crystal; symmetry; system; method; result
indium gallium phosphide InGa7P8; Amm2, No. 38; neutral P vacancy (VP) (site 2 of 4), 32-atom simulation cell; HSE; "calculated widest gap in the density of states around EF 0.523 eV; calculated gap between the highest occupied and lowest unoccupied levels 0.000 eV"
intermetallic WMnFeAl; F-43m, No. 216; neutral Al vacancy (VAl), relative to the pure elements, supercell of 32 atoms; r²SCAN; defect formation enthalpy ΔHf 4.7 eV